DFT results

- freestanding ZrO2 membrane with (001) faces and 6 cation layers, derived from the centrosymmetric Pbcn polymorph, planes indexed using lattice constants 5.0, 5.6, 5.2 Å, after adsorption of 1 H2O on each face of the 28 Å² cell: HSE06 on r2SCAN+rVV10 geometries (remark: the same calculation in r2SCAN+rVV10 missed its lab check; the Pbcn crystal isn't quite a minimum; it may have no barrier to the lower form; rough, as the bare film leaves this phase; only metastable) E_ads per H2O on the clean slab (negative if exothermic) -1.452 eV
- freestanding (001)-oriented Hf0.5Zr0.5O2 thin film 6 cation layers thick, cut from the ferroelectric orthorhombic Pca2_1 phase, polar axis c, Hf and Zr in alternate planes, with 1 × (O²⁻ added on the positive face and O²⁻ taken off on the negative face) per 26 Å² cell, faces named by its polarization as cut: one-shot HSE06 on r2SCAN+rVV10 orbitals and geometries (remark: not checked against measurements; the film left that phase as it relaxed, and what it became depends on the search; rough, as the bare film leaves this phase) (E − E_bare)/N for N charge pairs placed on the film's surfaces 0.000 eV
- vacuum-separated HfO2 (100) slab containing 6 cation planes and constructed from the antipolar orthorhombic structure (space group Pbca), planes indexed using lattice constants 10.0, 5.2, 5.0 Å, after adsorption of 1 NH3 on each face of the 26 Å² cell: HSE06 on r2SCAN+rVV10 geometries (remark: not checked against measurements; the bare film is only metastable) E_ads per NH3 on the clean slab (negative if exothermic) -1.436 eV
- 6-cation-layer free-standing (0001) slab of hexagonal wurtzite AlN (P63mc), NH2⁻/H⁺ adsorbed on the positive/negative polar surface, 2 of each per 2×2 supercell of area 33 Å²: r2SCAN on r2SCAN+rVV10 geometries (remark: not checked against measurements; unsure, as the film's gap is nearly or fully closed in r2SCAN+rVV10; includes the effect of the field from its faces' net charge; the bare film is only metastable) NH3 adsorption energy per pair of charges placed on the faces, relative to the clean slab (negative if exothermic) -5.225 eV